First-principles data

DFT (r2SCAN) predicts that the (100) surface of LaPtBN (P4/nmm) (3.8 Å film) has a mean density of states in a window of roughly ±0.2 eV centred on E_F of 0.513 states/eV per atom.

BLYP gives the (100) face of W2IrRh intermetallic (I4/mmm, tetragonal) (9.7 Å film) a mean density of states in a window of roughly ±0.2 eV centred on E_F of 0.837 states/eV per atom.

MACE-MPA-0 (machine-learned potential) gives a Re atom occupying a Mo lattice site (ReMo) (next to 8 Mo and 4 Ni) in Mo6PtNi intermetallic (P4/mmm, tetragonal) (1 in 24) a substitution energy E_sub of -0.36 eV.

PBEsol+DMFT predicts that the zirconium palladium germanide Zr2PdGe2 (P4/mbm, tetragonal) has a max. long-lived d moment (PM state) of 0.026 Bohr magnetons and a highest instantaneous on-site magnetic moment of the d electrons of 0.787 Bohr magnetons.

DFT (PBEsol) gives Pt substituting for Ag in Au2Ag (I4/mmm) (1 in 9) (remark: doubtful) a mean density of states in a window of roughly ±0.4 eV centred on E_F of 0.244 states/eV per atom.

SG4 predicts that a neutral Si vacancy (next to 1 Mo, 1 Nb, 5 Si and 3 W) in Nb2WMoSi8 (Cmm2) (36-atom cell) has a mean density of states in a window of roughly ±0.4 eV centred on E_F of 0.338 states/eV per atom.

DFT (r2SCAN) predicts that Cu2Au2In5Sn3 intermetallic (Fmm2, orthorhombic) has a V/N of 22.7 Å³/atom.

DFT (r2SCAN) gives a neutral missing Ni atom (VNi) in ScPd2Ni intermetallic (P4/mmm, tetragonal) (32-atom cell) (remark: doubtful) a total spin magnetic moment of the cell of 2.503 Bohr magnetons.

DFT (r2SCAN) gives ordered BaSn0.75Ge0.25O3 (P1, triclinic) an orientationally averaged effective hole mass (harmonic average) of 4.431 m0.

PET-MAD-S 1.6 (machine-learned potential) gives CdZn4Se4Te (R3m) a lowest optical-branch frequency at the BZ center (negative for an imaginary mode) of 27.07 1/cm.

DFT (PBEsol) predicts that the calcium zirconium phosphide CaZrP2 (R3m, rhombohedral) has a V/N of 20.8 Å³/atom.

DFT (PBEsol) gives Au substituting for Sn in fluorite-type PtSn2 (Fm-3m) (1 in 16) (remark: doubtful) a substitution energy E_sub of 0.47 eV.

hybrid DFT (HSE06) gives Pb4AsI5 (P-1, triclinic) a computed largest energy gap near the Fermi level of 1.247 eV and a computed energy gap between occupied and unoccupied states of 1.247 eV.

HSE12s gives the titanium copper oxide Ti4Cu3O12 (Im-3, cubic) a mean density of states in a window of roughly ±0.4 eV centred on E_F of 0.278 states/eV per atom.

DFT (PBEsol) predicts that ordered In0.5Al0.5As0.625P0.125Sb0.25 (P1, triclinic) has a polycrystalline shear modulus in the Voigt-Reuss-Hill approximation of 30.48 GPa, a Young's modulus (Voigt–Reuss–Hill average) of 78.18 GPa, a maximum zone-centre vibrational frequency of the computational cell of 401.8 1/cm, an alloy formation enthalpy from the Cm parent compounds In2Al2P3Sb and In2Al2As3Sb of 1.219 meV per atom, a Hill-averaged Poisson ratio of 0.282 and a H_V (empirical estimate) of 4.603 GPa.

DFT (PBEsol) predicts that the (101) surface of CeNiSb2 (P4/nmm) (11.8 Å film) has a ⟨d_NN⟩ of 2.704 angstrom, a slab thickness d between the centres of the outermost atoms of 11.28 angstrom and a shortest interatomic distance of 2.465 angstrom.